crystal; case; functional; remark; result
an α-In2Se3-type monolayer of In2SSe2 (S-In-Se-In-Se from the bottom); relaxed from a polar start, fourfold metal below and sixfold above; DFT (LDA); "not checked against measurements; another form is lower than the polar one"; theoretical band gap 0.45 eV
polar Pca2₁ phase of HfO2 with 6.25 cat.% Sc and compensating vacancies on 1.56% of O sites; epitaxial constraint: polar phase (111), biaxial strain -3%, orientation of lowest energy for this phase, 1 SQS, Hf30Sc2O63; DFT-PBEsol; not checked against measurements; theoretical band gap (counting any defect levels) 3.44 eV
m-phase HfO2 (P21/c) containing lanthanum at 3.12% and vanadium at 3.12% of all cations; unstressed, disorder represented by a single Hf30LaVO64 quasirandom cell; DFT-HSE06; not checked against measurements; theoretical band gap (counting any defect levels) 3.29 eV
ferroelectric orthorhombic (Pca2_1) Hf0.5Zr0.5O2 with 1.56% uncompensated oxygen vacancies (per O site); epitaxial constraint: polar phase (111), biaxial strain +2%, orientation of lowest energy for this phase, 1 SQS, Hf16Zr16O63; DFT-PBEsol; not checked against measurements; theoretical band gap (counting any defect levels) 1.46 eV
polar Pca2₁ phase of ZrO2 with 6.25 cat.% La and compensating vacancies on 1.56% of O sites; biaxially strained (-1%) (111) film, single Zr30La2O63 SQS, coherent polarization reversal by exchange of the polar and nonpolar spacer layers; HSE06 on r2SCAN+rVV10 geometries; -; theoretical band gap (at the transition state) 5.07 eV
perovskite-phase SrZrO3 with 1 tungsten substituted for zirconium and 1 strontium vacancy for every 8 formula units; lowest-energy configuration found, zero stress, space group P1; HSE06 on r2SCAN+rVV10 geometries; not checked against measurements; theoretical band gap 3.89 eV
Pca2₁ Hf0.5Zr0.5O2 with 6.25% Sn on the cation sites; epitaxial constraint: polar phase (001), biaxial strain +2%, orientation of lowest energy for this phase, 1 SQS, Hf15Zr15Sn2O64; DFT-PBEsol; not checked against measurements; theoretical band gap (counting any defect levels) 3.67 eV
Pr-substituted Pbca HfO2 (antipolar orthorhombic), Pr/(all cations) = 6.25%, compensating O vacancy site fraction = 1.56%; unstressed, disorder represented by a single Hf30Pr2O63 quasirandom cell; HSE06 on r2SCAN+rVV10 geometries; "not checked against measurements; 4f levels left out"; theoretical band gap (counting any defect levels) 5.70 eV
tetragonal (P42/nmc) Hf0.5Zr0.5O2:Pr with Pr at a cation-site fraction of 12.5% and compensating V_O at an O-site fraction of 3.12%; unstressed, disorder represented by a single Hf14Zr14Pr4O62 quasirandom cell; DFT (LDA); "not checked against measurements; 4f levels left out"; theoretical band gap (counting any defect levels) 3.94 eV
GaN (wurtzite), Be content 8.33% and Ti content 8.33% of cation sites; unstressed, disorder represented by a single Ga40Be4Ti4N48 quasirandom cell; HSE06 on r2SCAN+rVV10 geometries; this method missed its lab check; theoretical band gap (counting any defect levels) 2.93 eV
antipolar orthorhombic (Pbca) HfO2 with N on 3.12% of the anion sites and F on 3.12% of the anion sites; no applied stress or strain, modeled with a Hf32O60N2F2 cell; r2SCAN+rVV10; not checked against measurements; theoretical band gap (counting any defect levels) 4.35 eV
polar Pca2₁ phase of HfO2 with 6.25 cat.% Er and compensating vacancies on 1.56% of O sites; (111) layer under equibiaxial strain of +2%, one Hf30Er2O63 special quasi-random cell, domain-wall-free switching through Pbcm with oxygen displaced across the cation layers; HSE06 on r2SCAN+rVV10 geometries; 4f levels left out; theoretical band gap (at the transition state) 4.88 eV
polar Pca2₁ phase of Hf0.5Zr0.5O2 with 18.8 cat.% Ho and compensating vacancies on 4.69% of O sites; unstressed, disorder represented by a single Hf13Zr13Ho6O61 quasirandom cell; DFT-HSE06; "not checked against measurements; the polar phase is strongly distorted; a more distorted form of the stress-free polar phase is lower; 4f levels left out"; theoretical band gap (counting any defect levels) 5.35 eV
O-deficient, Gd-doped monoclinic Hf0.75Zr0.25O2 (P21/c), 12.5% of cation sites holding Gd and 3.12% of O sites empty for charge neutrality; unstressed, disorder represented by a single Hf21Zr7Gd4O62 quasirandom cell; DFT-HSE06; "not checked against measurements; 4f levels left out"; theoretical band gap (counting any defect levels) 5.24 eV
La-doped ferroelectric orthorhombic HfO2 (Pca2_1, 12.5% of cation sites) with charge-compensating vacancies on 3.12% of the O sites and the dopants successively filling adjacent cation planes perpendicular to the a axis; no applied stress or strain, modeled with a Hf28La4O62 cell; HSE06 on r2SCAN+rVV10 geometries; not checked against measurements; theoretical band gap (counting any defect levels) 5.34 eV
polar orthorhombic (Pca21) HfO2 with La on 6.25% of the cation sites and Nb on 6.25% of the cation sites; clamped to the polar phase's (001) plane at -2% biaxial strain, in its own lowest orientation, one quasi-random Hf28La2Nb2O64 cell; DFT-PBEsol; not checked against measurements; theoretical band gap (counting any defect levels) 3.06 eV
tetragonal (P42/nmc) HfO2 with Lu on 6.25% of the cation sites and compensating vacancies on 1.56% of the O sites; clamped to the polar phase's (111) plane at +2% biaxial strain, in its own lowest orientation, one quasi-random Hf30Lu2O63 cell; HSE06 on r2SCAN+rVV10 geometries; "not checked against measurements; the tetragonal cell is distorted, and is tetragonal only on average"; theoretical band gap (counting any defect levels) 5.90 eV
polar orthorhombic (Pca21) HfO2 with Ba on 6.25% of the cation sites and Mo on 6.25% of the cation sites; stress-free, one quasi-random Hf28Ba2Mo2O64 cell, uniform polarization reversal with the polar and spacer layers swapping roles; HSE06 on r2SCAN+rVV10 geometries; -; theoretical band gap (at the transition state) 3.25 eV
polar orthorhombic (Pca21) ZrO2 with Ge on 3.12% of the cation sites and Ce on 3.12% of the cation sites; stress-free, one quasi-random Zr30GeCeO64 cell; DFT-PBEsol; not checked against measurements; theoretical band gap (counting any defect levels) 2.09 eV
Ti-doped antipolar orthorhombic Pbca ZrO2 with 12.5% of the cation sites occupied by Ti; epitaxial constraint: polar phase (111), biaxial strain -2%, orientation of lowest energy for this phase, 1 SQS, Zr28Ti4O64; r2SCAN+rVV10; not checked against measurements; theoretical band gap (counting any defect levels) 3.41 eV
bilayer In2Te3 in the α-In2Se3 structure with oppositely polarized layers (tetrahedral sides inward, AcBbA BcCaB stacking); atomic planes listed from the bottom, A/B/C for anions and a/b/c for cations; HSE06 on r2SCAN+rVV10 geometries; "not checked against measurements; a layer's own planes slip at some shifts, so it may keep its form only by symmetry"; theoretical band gap 1.05 eV
parallel-oriented AlS-on-PtS2 heterobilayer (GaSe-type AlS), AbC-BccB; registry given bottom first, anions in caps, strained to a shared lattice constant a; HSE06 on r2SCAN+rVV10 geometries; not checked against measurements; theoretical band gap 2.27 eV
sphalerite-structure ZnO:Mn (16.7 at.% of cations); unstressed, disorder represented by a single Zn40Mn8O48 quasirandom cell; HSE06 on r2SCAN+rVV10 geometries; "this method missed its lab check; an electronic state is unsure; a structure has almost no gap, so the k-mesh may be too coarse"; theoretical band gap (counting any defect levels) 1.23 eV
tetragonal (P42/nmc) ZrO2 with Ho on 12.5% of the cation sites and compensating vacancies on 3.12% of the O sites; stress-free, one quasi-random Zr28Ho4O62 cell; DFT-HSE06; "not checked against measurements; 4f levels left out"; theoretical band gap (counting any defect levels) 5.58 eV
ZrO2 (polar orthorhombic, No. 29) doped with Sr and W on 3.12% and 3.12% of the cation sites respectively; 0 GPa, one Zr30SrWO64 quasirandom supercell, spatially uniform +P to −P switching, cross-plane oxygen motion through Pbcm; HSE06 on r2SCAN+rVV10 geometries; -; theoretical band gap (at the transition state) 3.88 eV
AlN (wurtzite), Zn content 4.17% and Ge content 4.17% of cation sites; unstressed, disorder represented by a single Al44Zn2Ge2N48 quasirandom cell; HSE06 on r2SCAN+rVV10 geometries; this method missed its lab check; theoretical band gap (counting any defect levels) 4.95 eV
polar orthorhombic (Pca21) Hf0.25Zr0.75O2 with Sc on 12.5% of the cation sites and compensating vacancies on 3.12% of the O sites; stress-free, one quasi-random Zr21Hf7Sc4O62 cell, lowest unconstrained path found for polarization reversal in 32 formula units; HSE06 on r2SCAN+rVV10 geometries; -; theoretical band gap (at the transition state) 5.44 eV
SnSiSeTe monolayer of the SnS structure type whose top side carries Si and Te and whose bottom side carries Sn and Se; relaxed from a polar initial structure; DFT-r2SCAN; "not checked against measurements; another form is lower than the polar one"; theoretical band gap 0.68 eV
Sc/H co-substituted polar orthorhombic ZrO2, Sc at 6.25% of the cation sublattice and H at 3.12% of the anion sublattice; unstressed, one Zr30Sc2O62H2 SQS, uniform polarization inversion, polar → tetragonal → reversed polar; HSE06 on r2SCAN+rVV10 geometries; -; theoretical band gap (at the transition state) 5.51 eV
polar orthorhombic (Pca21) HfO2 with Gd on 6.25% of the cation sites and compensating vacancies on 1.56% of the O sites; (111) film at -3% biaxial strain, one quasi-random Hf30Gd2O63 cell, uniform polarization reversal with the polar and spacer layers swapping roles; HSE06 on r2SCAN+rVV10 geometries; 4f levels left out; theoretical band gap (at the transition state) 5.14 eV
tetragonal (P42/nmc) Hf0.25Zr0.75O2:Ca with Ca at a cation-site fraction of 6.25% and compensating V_O at an O-site fraction of 3.12%; unstressed, disorder represented by a single Zr23Hf7Ca2O62 quasirandom cell; HSE06 on r2SCAN+rVV10 geometries; "not checked against measurements; the tetragonal cell is distorted, and is tetragonal only on average"; theoretical band gap (counting any defect levels) 5.57 eV
tetragonal (P42/nmc) Hf0.5Zr0.5O2:Pr with Pr at a cation-site fraction of 18.8% and compensating V_O at an O-site fraction of 4.69%; unstressed, disorder represented by a single Hf13Zr13Pr6O61 quasirandom cell; DFT-r2SCAN; "not checked against measurements; the tetragonal cell is distorted, and is tetragonal only on average; nearer to cubic than to tetragonal; 4f levels left out"; theoretical band gap (counting any defect levels) 4.19 eV